Simulation summary

When tetragonal In2GaP2As (1 0 0) in I-4m2 (4.1 Å film) is calculated with r2SCAN meta-GGA, the surface formation energy is 0.6 J/m².

When the (1 0 0) surface plane of orthorhombic SrPd2Al intermetallic in Pmmn (8.6 Å film) is calculated with HSE06 hybrid DFT (remark: doubtful: it includes the strain energy of another functional's geometry), the surface formation energy is 1.0 J/m².

We ran GGA-PBEsol on the (11-20) surface of La2AgIn3 in P3m1 (7.3 Å film) (remark: doubtful: the cells may differ in a second way, such as a distortion that only some of them made, so their differences needn't come from the stated change) and found that its surface formation energy is 1.0 J/m².

We ran rVV10 on the (0 0 1) surface plane of tetragonal TiTaSn intermetallic in I4/mmm (7.3 Å film) and found that its surface formation energy is 1.0 J/m².

We ran GGA-PBEsol on the (0 1 0) surface plane of monoclinic CdZn2O3 (cadmium zinc oxide) in Cc (10.1 Å film) and found that its surface formation energy is 0.9 J/m².

We ran r2SCAN meta-GGA on the (10-10) surface plane of hexagonal PdPtGe (palladium platinum germanide) in P6_3mc (14.2 Å film) and found that its surface formation energy is 1.7 J/m².

When the (1 1 0) surface plane of cubic ZrAuZn2 intermetallic in Fm-3m (6.7 Å film) is calculated with PET-OMAD-S (machine-learned potential), the surface formation energy is 1.3 J/m².

When the (1 1 0) surface plane of cubic ScNi2Ga intermetallic in Fm-3m (10.5 Å film) is calculated with BEEF-vdW (remark: doubtful: it includes the strain energy of another functional's geometry), the surface formation energy is 1.4 J/m².

We ran DFT-LDA on the (10-10) surface plane of rhombohedral CaCu2Si (calcium copper silicide) in R-3m (3.5 Å film) (remark: doubtful: it includes the strain energy of another functional's geometry) and found that its surface formation energy is 1.5 J/m².

We ran HSE06 hybrid DFT on the (1 0 0) surface plane of orthorhombic Lu2TlF7 (lutetium thallium fluoride) in Cmmm (3.4 Å film) and found that its surface formation energy is 0.5 J/m².

We ran GGA-PBEsol on the (0 0 1) surface plane of cubic PtBiSe (platinum bismuth selenide) in P2_13 (9.7 Å film) and found that its surface formation energy is 0.6 J/m².

We ran HSE06 hybrid DFT on the (11-20) surface plane of rhombohedral Ba2Pt2Al intermetallic in R-3m (4.4 Å film) (remark: doubtful: it includes the strain energy of another functional's geometry) and found that its surface formation energy is 0.6 J/m².

When the (11-20) surface plane of trigonal Co2Pd3Ni intermetallic in P3m1 (6.6 Å film) is calculated with PET-OMat-S (machine-learned potential), the surface formation energy is 1.7 J/m².

We ran GGA-PBEsol on the (110) surface of TiSnS3Se in Imm2 (15.1 Å film) and found that its surface formation energy is 0.3 J/m².

We ran GGA-PBEsol on the (100) surface of Rb2AgNbS4 in Fddd (7.3 Å film) and found that its surface formation energy is 1.0 J/m².

We ran HSE06 hybrid DFT on the (001) surface of Hf2ZnC in Cmcm (6.7 Å film) (remark: doubtful: it includes the strain energy of another functional's geometry) and found that its surface formation energy is 1.8 J/m².

We ran GGA-PBEsol on ζ-V4C3 (10-11) (12.5 Å film) and found that its surface formation energy is 3.8 J/m².

We ran r2SCAN meta-GGA on the (010) surface of WInO4 in Cmmm (14.1 Å film) and found that its surface formation energy is 0.8 J/m².

We ran vdW-DF3-opt2 on the (1 1 0) surface plane of orthorhombic CaAuZn3 intermetallic in Cmcm (15.3 Å film) (remark: doubtful: it includes the strain energy of another functional's geometry) and found that its surface formation energy is 0.9 J/m².

When monoclinic NiCo2Se4 (0 0 1) (15.8 Å film) is calculated with PET-OMat-S (machine-learned potential), the surface formation energy is 1.0 J/m².

We ran PET-OMat-S (machine-learned potential) on the (110) surface of CrAu8 in I4/mmm (12.2 Å film) and found that its surface formation energy is 0.8 J/m².

We ran r²SCAN+D3(BJ)-ATM on monoclinic ordered In0.4Ga0.6As0.6Sb0.4 (0 1 0) in Cm (8.5 Å film) and found that its surface formation energy is 0.6 J/m².

We ran vdW-DF-cx on beta-SrHN (0 1 0) (5.8 Å film) (remark: doubtful: it includes the strain energy of another functional's geometry) and found that its surface formation energy is 1.0 J/m².

We ran HSE06 hybrid DFT on the (0 0 1) surface plane of orthorhombic Al2VO5 (aluminum vanadium oxide) in Cmcm (9.6 Å film) (remark: doubtful: it includes the strain energy of another functional's geometry) and found that its surface formation energy is 0.9 J/m².

We ran WC on tetragonal MgTl2SiTe4 (1 0 0) in I-42m (16.7 Å film) (remark: doubtful: it includes the strain energy of another functional's geometry) and found that its surface formation energy is 0.2 J/m².

When the (110) surface of Ti5Pd3 in P4/mmm (6.1 Å film) is calculated with GGA-PBEsol, the surface formation energy is 2.1 J/m².

When monoclinic In2S2Se (0 0 1) in C2/c (11.9 Å film) is calculated with r2SCAN meta-GGA, the surface formation energy is 0.1 J/m².

When the (11-20) surface plane of hexagonal MgTi5 intermetallic in P-6m2 (4.4 Å film) is calculated with r²SCAN+rVV10 (remark: doubtful: it includes the strain energy of another functional's geometry), the surface formation energy is 1.9 J/m².

When the (11-20) surface plane of trigonal CaMg5P4 (calcium magnesium phosphide) in P-3m1 (8.4 Å film) is calculated with BEEF-vdW, the surface formation energy is 0.9 J/m².

When the (1 0 0) surface plane of tetragonal TiWCu intermetallic in P4/nmm (7.8 Å film) is calculated with rMS-RPBEl (remark: doubtful: it includes the strain energy of another functional's geometry), the surface formation energy is 2.8 J/m².

We ran r2SCAN meta-GGA on trigonal GaAl3N3As (11-20) in P3m1 (8.2 Å film) and found that its surface formation energy is 0.6 J/m².

When the (110) surface of Ir4Rh in I4/m (4.3 Å film) is calculated with optB88-vdW (remark: doubtful: it includes the strain energy of another functional's geometry), the surface formation energy is 3.4 J/m².